Calculated properties

We ran HISS on H_i near the SiO2/Si0.75Ge0.25(110) interface, Si0.75Ge0.25 strained to Si (9.4 Å inside Si0.75Ge0.25 from interface 2, neighbours 1 Ge + 1 Si (charge +1) and 1 Si (charge -1)) (remark: one site in one model; a metastable level in HSE06; includes a wider rearrangement of the stack; the same calculation in HSE06 missed its lab check) and found that its Fermi level position above the Si0.75Ge0.25 VBM where the stable charge state changes between +1 and 0 is 0.94 eV. When S on Si's site near the interface of pseudomorphic Si0.75Ge0.25 on Si(001) (depth in Si = 3.4 Å, relative to interface 1) is calculated with r²SCAN (remark: one site in one model; the same calculation in HSE06 missed its lab check), the Fermi level position above the Si0.75Ge0.25 VBM where the stable charge state changes between +1 and 0 is 0.34 eV.